4H-SiC (P63mc), B on C's site, 4H polytype, quasi-cubic (k) C site, neutral, 1 unpaired electron, 1e20 defects/cm³ / HSE06 (partly with r2SCAN force constants) + T-matrix and Boltzmann transport (remark: the same calculation in r2SCAN missed its lab check; leaves out scattering by the defect's spin or reorientation; rough, as its electronic state depends on the k-points; the force constants are rough) / average phonon-defect relaxation rate 1/τ at 2 THz, force-constant change only: 1.6 ns⁻¹ / average phonon-defect relaxation rate 1/τ at 3 THz, force-constant change only: 10 ns⁻¹ / average phonon-defect relaxation rate 1/τ at 4 THz, force-constant change only: 50 ns⁻¹ / average phonon-defect relaxation rate 1/τ at 6 THz, force-constant change only: 170 ns⁻¹ / average phonon-defect relaxation rate 1/τ at 8 THz, force-constant change only: 110 ns⁻¹ / average phonon-defect relaxation rate 1/τ at 12 THz, force-constant change only: 80 ns⁻¹